Simulation summary

Crystal; Space group; Theory; Result
cubic Cs2AgAlF6; Fm-3m; G0W0 with spin-orbit coupling; calculated band gap 7.48 eV
As2Te2Se; R-3m; r²SCAN; magnetic moment 0.00 μB/atom